DFT results

With r²SCAN, we obtain for RuIrGeSi (P4mm) (+0.5% biaxial strain in the (001) plane) a volume of 13.6 Å³/atom. With GGA-PBEsol, we obtain for Al$_3$CuNiCo (Cmcm) (under 6 GPa pressure) a volume of 11.7 Å³/atom. With HSE, we obtain for B2S2Te (I41md) (-1.2% uniaxial strain along [110]) a computed band gap of 2.65 eV. With GGA-PBE, we obtain for Y5Fe2Co3Ga (Cmcm) an energy of formation of -0.23 eV/atom. Calculations on chalcopyrite silver indium sulfide (I$\bar{4}$2d) with optB86b-vdW yield a hole mass (harmonic mean over directions) of 0.198 m_e. Calculations on B$_2$PN (P$\bar{4}$m2) with PET-OMAD-S (machine-learned potential) yield a volume of 8.7 Å³/atom. Calculations on Ga2AlBN4 (Pm) with GW (G₀W₀@PBE) yield a computed band gap of 3.86 eV. With GGA-PBE, we obtain for Al$_4$C$_2$Sn (R3m) a volume of 15.7 Å³/atom. Calculations on BiAlSc$_2$O$_6$ (R3) (biaxially strained by +1% in the (0001) plane) with HSEsol yield a computed smallest direct gap of 3.799 eV. With GGA-PBE, we obtain for FeRuBi$_2$O$_6$ (R3) (biaxially strained by -4.5% in the (0001) plane) (remark: doubtful) a spin polarisation near the Fermi level of 43.44 %. With GGA-PBEsol, we obtain for NbSi$_5$C$_6$ (P3m1) (biaxially strained by -0.8% in the (0001) plane) a strain normal to the (0001) plane of 0.269 %. Calculations on Hg$_4$CdSeTe$_4$ (R$\bar{3}$m) with MACE-MPA-0 (machine-learned potential) yield a lowest optical phonon at the zone centre (negative if imaginary) of -57.88 cm⁻¹. Calculations on a two-dimensional (2D) nanosheet of VMoS$_4$ (+2% in-plane uniaxial strain perpendicular to the shortest lattice vector, other dimensions fixed) with GGA-PBEsol yield a mean distance to the nearest neighbour of 2.356 Å, a height between the outermost atoms of 3.030 Å, a shortest distance from Mo to its first shell of neighbours of 2.388 Å and a longest distance from Mo to its first shell of neighbours of 2.396 Å. Calculations on AlBiScLaO$_6$ (R3) (uniaxially strained by -3.6% along [1$\bar{1}$00]) with HSEsol yield a computed band gap of 3.47 eV. Calculations on AlGaN$_2$O$_8$ (C2) with GGA-PBE (remark: without LO-TO splitting) yield a top optical phonon of 976 cm-1. With GGA-PBE, we obtain for ZnAg$_3$ (Pm$\bar{3}$m) (remark: doubtful) a density of states within about 0.2 eV of the Fermi level of 0.268 states/eV per atom and a mean Fermi velocity of 12.11 10⁵ m/s. With r²SCAN, we obtain for AlNaSi (P4/nmm) (biaxially strained by +1% in the (110) plane) a density of states within about 0.2 eV of the Fermi level of 0.097 states/eV per atom, an energy relative to the unstrained cell of 0.953 meV/atom and a mean in-plane stress, positive in tension of 0.721 GPa. With PET-OMat-S (machine-learned potential), we obtain for MnCuKS$_2$ (I$\bar{4}$m2) a shear modulus (Hill average) of 14.67 GPa, a Young's modulus (Hill average) of 37.97 GPa, an elastic constant C11 of 78.91 GPa, an elastic constant C12 of 12.50 GPa, an elastic constant C13 of 14.19 GPa and an elastic constant C33 of 45.24 GPa. With GGA-PBE, we obtain for K2NiF4-type distrontium ruthenate a density of states within about 0.2 eV of the Fermi level of 0.508 states/eV per atom, a spin polarisation near the Fermi level of 9.49 % and a largest spin moment on one atom of 0.191 μB. With DFT-LDA, we obtain for CdMoTa$_2$ (Fm$\bar{3}$m) (remark: doubtful) a density of states at the Fermi level of 0.227 states/eV per atom. Experiment gives unstrained CoBaF4 (Cmc21) an ordered moment of 3.4 μB (for Co, 4.7 K). Calculations on CoBaF$_4$ (Cmc2$_1$) (biaxially strained by +0.5% in the (001) plane) with GGA-PBEsol yield a largest spin moment on one atom of 2.678 μB, an energy relative to the unstrained cell of 0.079 meV/atom and a mean in-plane stress, positive in tension of 0.416 GPa. With DFT-LDA, we obtain for Bi$_4$AuCo (C2/m) (remark: doubtful: it includes the strain energy of another functional's geometry) an energy of formation of 0.15 eV/atom. Calculations on a sheet of VSnS2Se2 with GGA-PBE yield a net moment of 0.16 μB/atom. Calculations on AlGaIn2O6 (P-6m2) (at 8 GPa) with r²SCAN yield a mean electron mass of 0.28 m_e.